## RhCl(CO)* on Si-terminated RhSi(011) (MnP prototype, b < a < c) at a preadsorbed Si coverage of 15.2 nm⁻², 1.58 nm² of surface per periodic cell
rev-vdW-DF2 results
remark: an adsorbed state may be short-lived
shortest Rh-Si distance (adsorbate Rh, surface Si): 2.30 Å
shortest Cl-Si distance (adsorbate Cl, surface Si): 2.20 Å
rhodium–carbon bond length in the adsorbate: 1.87 Å
carbon–oxygen bond length in the adsorbate: 1.16 Å
rhodium–chlorine bond length in the adsorbate: 2.58 Å